DFT results

| compound | symmetry | functional | remark | energy of mixing from KBr and CsBr in the Pm-3m structure [meV/atom] |
|---|---|---|---|---|
| CsKBr2 | P4/mmm, No. 123 | r2SCAN | doubtful: it includes the strain energy of another functional's geometry | 31.45 |